Compound; Symmetry; System; Theory; Remark; Result
monoclinic C8H10N2; P2_1/c; -; vdW-DF-cx; -; calculated smallest valence-to-conduction band gap at the same k-point 6.151 eV
tetragonal ZrNbN; P4/nmm; -; mBEEF; -; volume 14.2 Å³ per atom
tetragonal Fe6TlGe; P4/mmm; -; PET-OMat-S (machine-learned potential); -; "G_VRH 53.03 GPa; VRH-averaged elastic modulus E 138.6 GPa; elastic stiffness constant C11 156.0 GPa; elastic stiffness constant C12 93.41 GPa; elastic stiffness constant C13 107.0 GPa; elastic stiffness constant C33 149.9 GPa"
triclinic C8H8OSe2; P-1; at 1 gigapascals; r2SCAN+D3(BJ); doubtful; average electron effective mass 4.06 m_e
tetragonal PtAgCu6; P4/mmm; -; rev-vdW-DF2; doubtful: it includes the strain energy of another functional's geometry; formation energy per atom -0.03 eV per atom
monoclinic C4H3N3; Pc; -; RS-DDH; -; calculated band gap 7.04 eV
tetragonal Zr2Sn; P4/nmm; -; r2SCAN meta-GGA; -; formation energy per atom -0.53 eV per atom
KInBr3; R3; -; r2SCAN meta-GGA; -; volume 36.6 Å³ per atom
orthorhombic ScFeC2; Amm2; -; r2SCAN+SOC; -; calculated band gap 0.00 eV
triclinic InGa3Al2As2Sb4; P1; P1 ordering, 43% unlike pairs; PET-MAD-S 1.6 (machine-learned potential); -; formation energy per atom -0.30 eV per atom
tetragonal Ti2FePdSb2; I-42d; at 10 gigapascals; PET-OMAD-S (machine-learned potential); -; volume 16.7 Å³ per atom
TiV4Mo; F-43m; -; HSE06 hybrid DFT; -; volume 14.1 Å³ per atom